1. tantalum diarsenide (C2/m, #12): r2SCAN formation energy -0.54 eV atom⁻¹
2. Cr2.25Fe0.75C (Pnma), random alloy: r2SCAN formation energy 0.15 eV atom⁻¹
3. CuSb6O8(SO4)2 (P-1, #2): r²SCAN+rVV10 formation energy -1.44 eV atom⁻¹
4. GexFe1−xSe2 (x = 0.75) (I-42d, #122), random solid solution: r²SCAN+rVV10 formation energy -0.23 eV atom⁻¹
5. GexRh1−xSe (x = 0.625) (Pnma, #62), random solid solution: r²SCAN+rVV10 (remark: The cell didn't keep the structure that is given, since its atoms moved up to 0.9 Å from their sites, so its values are those of a distorted form) formation energy -0.24 eV atom⁻¹
6. SrGd1.75Y0.25O4 (Pnma), random alloy: r2SCAN formation energy -3.52 eV atom⁻¹
7. Li8TaNb7O24 (lithium tantalum niobium oxide) (R3, #146): r2SCAN formation energy -2.81 eV atom⁻¹
8. GaTe1−xSex (x = 0.886) (P6_3/mmc, #194), random solid solution: r²SCAN+rVV10 formation energy -0.64 eV atom⁻¹
9. α-quartz-type GaAsO4 (P3121): r2SCAN formation energy -1.65 eV atom⁻¹; vs experimental value: formation enthalpy -240.6 kcal/mol (298 K)
10. (LuxGd1−x)2O3 (x = 0.875) (Ia-3, #206), random solid solution: r2SCAN formation energy -3.84 eV atom⁻¹
11. Ba6IrN (barium iridium nitride) (C2/m, #12): r²SCAN+rVV10 formation energy -0.27 eV atom⁻¹
12. La2Ir2O7 (Fd-3m): r2SCAN formation energy -2.21 eV atom⁻¹
13. Sr4Mn3O10 (strontium manganese oxide) (Cmce, #64): r²SCAN+U formation energy -2.63 eV atom⁻¹
14. CuTi1.5Co0.5S4 (Fd-3m), random alloy: r2SCAN formation energy -1.13 eV atom⁻¹
15. double perovskite La2NiIrO6: r²SCAN+U formation energy -2.49 eV atom⁻¹
16. YFeF6 (yttrium iron fluoride) (C2/m, #12): r²SCAN+U+rVV10 formation energy -3.44 eV atom⁻¹
17. Sr2AuN (strontium gold nitride) (Cmcm, #63): r2SCAN formation energy -0.75 eV atom⁻¹
18. Ti3Se4 (titanium selenide) (C2/m, #12): r2SCAN formation energy -1.36 eV atom⁻¹
19. PbxCu1−xS (x = 0.867) (Fm-3m, #225), random solid solution: r²SCAN+rVV10 (remark: The cell didn't keep the structure that is given, since its atoms moved up to 1.4 Å from their sites, so its values are those of a distorted form) formation energy -0.55 eV atom⁻¹
20. Cu3Sb0.125As0.875S4 (I-42m), random alloy: r2SCAN formation energy -0.29 eV atom⁻¹
21. Sr(InxY1−x)2O4 (x = 0.375) (Pnma, #62), random solid solution: r2SCAN formation energy -3.09 eV atom⁻¹
22. La2CoC (Immm): r²SCAN+rVV10 formation energy -0.17 eV atom⁻¹
23. BaMo0.75Nb0.25O3 (P4/mmm), random alloy: r²SCAN+U formation energy -2.83 eV atom⁻¹
24. VAl1.5Pt1.5 (I4/mmm, #139), random solid solution: r2SCAN formation energy -0.61 eV atom⁻¹
25. NbTiAlC (P6_3/mmc, #194), random solid solution: r2SCAN formation energy -0.71 eV atom⁻¹
26. (NixCo1−x)2GeO4 (x = 0.75) (Fd-3m, #227), random solid solution: r²SCAN+U formation energy -1.59 eV atom⁻¹
27. MgSbS2Br (C2/m): r²SCAN+rVV10 formation energy -1.04 eV atom⁻¹
28. MgZn7O8 (magnesium zinc oxide) (P3m1, #156): r2SCAN formation energy -1.79 eV atom⁻¹
29. Mg2ZnSe2S (Cmc2_1, #36): r2SCAN formation energy -1.30 eV atom⁻¹
30. Cu3AsS1.5Se2.5 (I-42m, #121), random solid solution: r2SCAN formation energy -0.22 eV atom⁻¹
31. Dy2S2IBr (Pmm2): r²SCAN+rVV10 formation energy -2.19 eV atom⁻¹
32. hexagonal niobium diboride: r2SCAN formation energy -0.75 eV atom⁻¹; vs experimental value: formation enthalpy -60 kcal/mol (298 K)